| Crystal | Space group | Method | Remark | Result |
|---|---|---|---|---|
| wurtzite GaAs | P6₃mc, no. 186 | r2SCAN meta-GGA | signs depend on the cell's orientation | SHG coefficient d33 119 pm/V; SHG coefficient d31 -35.0 pm/V |
| Cd2ZnSe2S | Cmc21 | r2SCAN meta-GGA | signs depend on the cell's orientation | SHG coefficient d33 -19.3 pm/V; SHG coefficient d32 9.46 pm/V; SHG coefficient d31 9.05 pm/V |